{"formula": "layered perovskite KLaTiO4", "xc": "G0W0@r2SCAN, before the exciton", "calculated G₀W₀ quasiparticle gap (excitonic effects neglected) [eV]": 4.70}
{"formula": "RbK3(SeO3)2", "sg": "P-3", "xc": "G0W0@r2SCAN, before the exciton", "calculated G₀W₀ quasiparticle gap (excitonic effects neglected) [eV]": 7.38}
{"formula": "Cs2GaF5", "sg": "P4/mmm", "xc": "G0W0@r2SCAN, before the exciton", "calculated G₀W₀ quasiparticle gap (excitonic effects neglected) [eV]": 9.99}
{"formula": "defect chalcopyrite zinc gallium telluride", "xc": "G0W0@r2SCAN, before the exciton", "calculated G₀W₀ quasiparticle gap (excitonic effects neglected) [eV]": 2.08}
{"formula": "pyrochlore Ce2Nd2O7", "xc": "G0W0@r2SCAN, before the exciton", "remark": "4f levels left out", "calculated G₀W₀ quasiparticle gap (excitonic effects neglected) [eV]": 3.87}
{"formula": "Cs2AgSbCl6 double perovskite", "sg": "Fm-3m", "xc": "G0W0@r2SCAN, before the exciton", "calculated G₀W₀ quasiparticle gap (excitonic effects neglected) [eV]": 2.70}
{"formula": "Zn3Se2S", "sg": "Cc", "xc": "G0W0@r2SCAN, before the exciton", "calculated G₀W₀ quasiparticle gap (excitonic effects neglected) [eV]": 2.85}
{"formula": "SmVO4", "sg": "I41/a", "xc": "G0W0@r2SCAN, before the exciton", "remark": "4f levels left out", "calculated G₀W₀ quasiparticle gap (excitonic effects neglected) [eV]": 4.96}
{"formula": "Cs4KLiGa2F12", "sg": "R-3m", "xc": "G0W0@r2SCAN, before the exciton", "calculated G₀W₀ quasiparticle gap (excitonic effects neglected) [eV]": 11.14}
{"formula": "SrAlTaO5", "sg": "C2/c", "xc": "G0W0@r2SCAN, before the exciton", "calculated G₀W₀ quasiparticle gap (excitonic effects neglected) [eV]": 6.32}
{"formula": "dilithium tungstate-IV", "xc": "G0W0@r2SCAN, before the exciton", "calculated G₀W₀ quasiparticle gap (excitonic effects neglected) [eV]": 5.94}
{"formula": "K3I2Br", "sg": "P-3m1", "xc": "G0W0@r2SCAN, before the exciton", "calculated G₀W₀ quasiparticle gap (excitonic effects neglected) [eV]": 6.50}